{"compound": "NiAuO2", "space_group": "P63/mmc", "method": "r2SCAN+U", "wavelength at the reflectance minimum [nm]": 520, "reflectance at the local minimum of the reflection spectrum [%]": 14}
{"compound": "tetragonal AlZrSc2", "space_group": "I4/mmm, no. 139", "method": "DFT (r2SCAN)", "wavelength at the reflectance minimum [nm]": 440, "reflectance at the local minimum of the reflection spectrum [%]": 48}
{"compound": "Nb4ZnC2As", "space_group": "P-6m2", "method": "DFT (r2SCAN)", "wavelength at the reflectance minimum [nm]": 470, "reflectance at the local minimum of the reflection spectrum [%]": 47}
{"compound": "rhombohedral NiFeB2O6", "space_group": "R-3, no. 148", "method": "r2SCAN+U", "wavelength at the reflectance minimum [nm]": 580, "reflectance at the local minimum of the reflection spectrum [%]": 9}
{"compound": "orthorhombic PtYCa", "space_group": "Pnma, no. 62", "method": "DFT (r2SCAN)", "wavelength at the reflectance minimum [nm]": 410, "reflectance at the local minimum of the reflection spectrum [%]": 25}
{"compound": "monoclinic RuTi4S8", "space_group": "C2/m, no. 12", "method": "DFT (r2SCAN)", "wavelength at the reflectance minimum [nm]": 650, "reflectance at the local minimum of the reflection spectrum [%]": 34}
{"compound": "tetragonal PdNiSrSb2", "space_group": "P4/nmm, no. 129", "method": "DFT (r2SCAN)", "wavelength at the reflectance minimum [nm]": 440, "reflectance at the local minimum of the reflection spectrum [%]": 29}
{"compound": "orthorhombic Zn3Sc2Ge3", "space_group": "Pmmm, no. 47", "method": "DFT (r2SCAN)", "wavelength at the reflectance minimum [nm]": 720, "reflectance at the local minimum of the reflection spectrum [%]": 62}
{"compound": "orthorhombic AlMgY", "space_group": "Imma, no. 74", "method": "DFT (r2SCAN)", "wavelength at the reflectance minimum [nm]": 430, "reflectance at the local minimum of the reflection spectrum [%]": 50}
{"compound": "tetragonal BiAg2Y5", "space_group": "I4/mcm, no. 140", "method": "DFT (r2SCAN)", "wavelength at the reflectance minimum [nm]": 420, "reflectance at the local minimum of the reflection spectrum [%]": 35}
{"compound": "TiN", "space_group": "R3m", "method": "DFT (r2SCAN)", "wavelength at the reflectance minimum [nm]": 440, "reflectance at the local minimum of the reflection spectrum [%]": 32}
{"compound": "MgTaPd2", "space_group": "P4/mmm", "method": "DFT (r2SCAN)", "wavelength at the reflectance minimum [nm]": 410, "reflectance at the local minimum of the reflection spectrum [%]": 38}
{"compound": "orthorhombic Al5Cu3Ba2", "space_group": "Ibam, no. 72", "method": "DFT (r2SCAN)", "wavelength at the reflectance minimum [nm]": 400, "reflectance at the local minimum of the reflection spectrum [%]": 48}
{"compound": "PrNi2Bi2", "space_group": "P4/nmm", "method": "DFT (r2SCAN)", "wavelength at the reflectance minimum [nm]": 430, "reflectance at the local minimum of the reflection spectrum [%]": 41}
{"compound": "tetragonal Zn2CuRh", "space_group": "P4/mmm, no. 123", "method": "DFT (r2SCAN)", "wavelength at the reflectance minimum [nm]": 660, "reflectance at the local minimum of the reflection spectrum [%]": 48}
{"compound": "Hg2Tl7", "space_group": "P-3m1", "method": "DFT (r2SCAN)", "wavelength at the reflectance minimum [nm]": 410, "reflectance at the local minimum of the reflection spectrum [%]": 56}
{"compound": "trigonal Zn2Cu2MgLa", "space_group": "P-3m1, no. 164", "method": "DFT (r2SCAN)", "wavelength at the reflectance minimum [nm]": 480, "reflectance at the local minimum of the reflection spectrum [%]": 51}
{"compound": "tetragonal Cu4RbS3", "space_group": "P4/mmm, no. 123", "method": "DFT (r2SCAN)", "wavelength at the reflectance minimum [nm]": 690, "reflectance at the local minimum of the reflection spectrum [%]": 11}
{"compound": "monoclinic Ga3Cu7Y2", "space_group": "P2/m, no. 10", "method": "DFT (r2SCAN)", "wavelength at the reflectance minimum [nm]": 500, "reflectance at the local minimum of the reflection spectrum [%]": 40}
{"compound": "rhombohedral RuTi3Zr2", "space_group": "R-3m, no. 166", "method": "DFT (r2SCAN)", "wavelength at the reflectance minimum [nm]": 650, "reflectance at the local minimum of the reflection spectrum [%]": 55}
{"compound": "tetragonal PdCoFe2N", "space_group": "P4/mmm, no. 123", "method": "DFT (r2SCAN)", "wavelength at the reflectance minimum [nm]": 580, "reflectance at the local minimum of the reflection spectrum [%]": 46}
{"compound": "tetragonal InRh4Sc5", "space_group": "P4/mmm, no. 123", "method": "DFT (r2SCAN)", "wavelength at the reflectance minimum [nm]": 400, "reflectance at the local minimum of the reflection spectrum [%]": 34}
{"compound": "orthorhombic CuRu6Nb5", "space_group": "Immm, no. 71", "method": "DFT (r2SCAN)", "wavelength at the reflectance minimum [nm]": 670, "reflectance at the local minimum of the reflection spectrum [%]": 57}
{"compound": "tetragonal Fe2CrV5", "space_group": "I4/mmm, no. 139", "method": "DFT (r2SCAN)", "wavelength at the reflectance minimum [nm]": 650, "reflectance at the local minimum of the reflection spectrum [%]": 55}
{"compound": "Sc4Ni2RuIn", "space_group": "R-3m", "method": "DFT (r2SCAN)", "wavelength at the reflectance minimum [nm]": 670, "reflectance at the local minimum of the reflection spectrum [%]": 37}
{"compound": "monoclinic AlGa2Zn6", "space_group": "C2/m, no. 12", "method": "DFT (r2SCAN)", "wavelength at the reflectance minimum [nm]": 710, "reflectance at the local minimum of the reflection spectrum [%]": 76}
{"compound": "Ca3AgGa3Sn2", "space_group": "P-62m", "method": "DFT (r2SCAN)", "wavelength at the reflectance minimum [nm]": 410, "reflectance at the local minimum of the reflection spectrum [%]": 53}
{"compound": "tetragonal Pd9Ti2Zr", "space_group": "P4/mmm, no. 123", "method": "DFT (r2SCAN)", "wavelength at the reflectance minimum [nm]": 460, "reflectance at the local minimum of the reflection spectrum [%]": 59}
{"compound": "tetragonal Pt3LaAs", "space_group": "I4mm, no. 107", "method": "DFT (r2SCAN)", "wavelength at the reflectance minimum [nm]": 610, "reflectance at the local minimum of the reflection spectrum [%]": 36}
{"compound": "cubic SnFeLa3", "space_group": "Pm-3m, no. 221", "method": "DFT (r2SCAN)", "wavelength at the reflectance minimum [nm]": 470, "reflectance at the local minimum of the reflection spectrum [%]": 48}
{"compound": "tetragonal Ru5Zr4Sc", "space_group": "P4/mmm, no. 123", "method": "DFT (r2SCAN)", "wavelength at the reflectance minimum [nm]": 470, "reflectance at the local minimum of the reflection spectrum [%]": 47}
{"compound": "tetragonal Rh2NiFe5", "space_group": "I4/mmm, no. 139", "method": "DFT (r2SCAN)", "wavelength at the reflectance minimum [nm]": 620, "reflectance at the local minimum of the reflection spectrum [%]": 53}